Simulation summary

Hf2Zr4CP5 (P3m1) by PBEsol -> D_calc 7.303 g cm⁻³, mean nearest-neighbour distance 2.534 Å, lattice parameter a 3.592 Å, unit-cell parameter c 18.09 Å, average nearest-neighbor distance at the 6-coordinate P site 2.601 Å